{"compound": "BiSn3Pt4La2", "space_group": "No. 115", "method": "r2SCAN", "Bi quadrupolar coupling magnitude [MHz]": 286, "maximum bismuth nuclear quadrupole resonance (NQR) frequency [MHz]": 47.7}